First-principles data

* PaNi5 (F-43m): DFT-r2SCAN bulk elastic modulus 194 GPa